Calculated properties

gas-phase reaction MoCpMe(CO)3 + H2 → MoHMe(CO)3 + CpH
functional: ωB97M(2)//PBE0-D3(BJ)
remark: not checked against measurements
298 K reaction enthalpy: 278.0 kJ mol⁻¹

the gas-phase oxidative addition Ru(CO)4 + H2O → RuH(OH)(CO)4
functional: PBE0-D3(BJ)//ωB97X-D3(BJ)
remark: the same calculation in ωB97M-V missed its lab check on transition metals' reaction enthalpies
ΔH_r(T = 298 K): -14.8 kJ mol⁻¹

gas-phase reaction Ti(N(CH3)2)4 → TiH(N(CH3)2)3 + CH3NCH2
functional: r2SCAN-D4//PBE0-D3(BJ)
remark: not checked against measurements
ΔH_r(T = 298 K): 197.6 kJ mol⁻¹

gas-phase reaction RhCp(chd) + H2 → RhH(chd) + CpH, chd: 1,3-cyclohexadiene
functional: ωB97M(2)//PBE0-D3(BJ)
remark: not checked against measurements
298 K reaction enthalpy: 270.9 kJ mol⁻¹